DFT results

Ca2MoWO8 [I-4, tetragonal] was studied in DFT (r2SCAN) (remark: doubtful: it includes the strain energy of another functional's geometry), where its CaWO4–CaMoO4 mixing energy (I41/a endmembers as reference) equals 0.146 meV atom⁻¹.